DFT results

DFT-r2SCAN run on Zr7Bi4 [C2/m] finished: E_form = -0.4 eV/atom
DFT-r2SCAN run on Zr2CuB2 [Cmmm] finished: E_form = -0.6 eV/atom
r2SCAN+U+rVV10 run on VCl2F2 [P2/c] finished: E_form = -2.1 eV/atom
DFT-r2SCAN run on Ti5Co3 [P63/mcm] finished: E_form = -0.2 eV/atom